Simulation summary

A-type La₂O₃, carbon substitutional on lanthanum (C_La), overall spin moment 1 μB when the defect charge is -4, 0 μB when it is -5 by DD-r2SCAN (remark: the same atoms are lower as another defect; an unsure charge correction) => offset ΔQ of the potential energy curve minima for charge states -4 and -5 4.58 amu^½ Å, peak atomic displacement for the -4/-5 charge-state pair 0.46 Å